1. wurtzite GaN, substitutional Zn impurity at the Ga site, charge -1, no free-carrier scattering, averaged over directions: HSE06 (partly with r²SCAN force constants) + T-matrix and Boltzmann transport (remark: the same calculation in r2SCAN missed its lab check on dopants that give free carriers; the defect's scattering is probably a little low) threshold defect concentration (10% decrease in lattice thermal conductivity κ_lat, 300 K) 3.7e+19 per cm³, threshold defect concentration (50% decrease in lattice thermal conductivity κ_lat, 300 K) 7.3e+20 per cm³
2. amorphous oxide with a metal composition of In:Ga:Zn = 3:1:2, O vacancy holding one H (charge 0; as H on metal; the missing O was bonded to 2 In, 1 Ga and 1 Zn; nearest metals Zn at 1.9 Å, Ga at 2.0 Å, In at 2.1 Å, In at 2.2 Å and Ga at 3.7 Å): r²SCAN (remark: not checked against measurements; a learned potential made the glass; it may ionize in a larger cell; this form is never the stable one in HSE06) rms width of the whole ESR spectrum from In, Ga and H hyperfine coupling 618.3 mT, standard deviation σ of the entire In, Ga and H hyperfine pattern in ESR after removing the nucleus with the largest contribution 41.1 mT, spin participation number divided by the number of atoms in the cell (N ≈ 170) 0.043
3. 180°-twisted SnSe₂ bilayer with AbC AcB stacking, sites lettered from the bottom, anions in capitals: rev-vdW-DF2 with spin-orbit coupling (remark: not checked against measurements) V_top − V_bottom (mean electrostatic potential at each layer's atoms) 37.5 mV
4. an O vacancy with added N near the interface of amorphous Al2O3 on amorphous InGaZnO4, 1.2 Å into the amorphous Al2O3 from interface 1: HSE (remark: one site in one model; a metastable level; the glass itself may hold the carrier; includes a wider rearrangement of the stack; this method missed its lab check) +1/0 trap level above the valence band edge of amorphous InGaZnO₄ 0.60 eV
5. aqueous equilibrium [WO3(OH)]⁻ + C3H4O4 ⇌ [WO2(C3H2O4)(OH)(H2O)]⁻, ligand, in any protonation state: malonate: ωB97M-V/SMD//B3LYP-D4 with 12 explicit outer waters (remark: not checked against measurements, and ωB97M-V/SMD's mean absolute error on binding constants is 1.8 log units) log K value for the reaction at 25 °C 7.1, standard reaction Gibbs energy at 25 °C -40.4 kJ/mol
6. gas-phase electron-impact dissociative ionization SbCl₂Br + e⁻ → Cl⁺ + SbClBr + 2e⁻: ωB97M-V//ωB97X-D3(BJ) (remark: not checked against measurements) thermochemical threshold at 0 K 16.29 eV
7. amorphous InGaZnO4 (cooled at 3 K/ps), Zn atom (bonded to 4 O and 1 H; to 4 O without the defect; 1.94 Å from the defect) at interstitial H (charge -1; as H on metal; nearest metals In at 1.8 Å, Zn at 1.9 Å, Zn at 2.1 Å, Zn at 2.3 Å and In at 3.2 Å): HSE06 on r²SCAN geometries (remark: such values missed their lab check; a learned potential made the glass; usually not the lowest form at this charge; includes a lasting rearrangement of the glass) ⁶⁷Zn quadrupolar coupling constant C_Q 11.0 MHz
8. single gas-phase pair of neutral B and Mo atoms, lowest electronic state found, the interaction energy over the bare nuclei's repulsion: scalar-relativistic r²SCAN (remark: not checked against measurements) screening function φ(1.5 Å) -6.45e-05, screening function φ(1.6 Å) -0.000681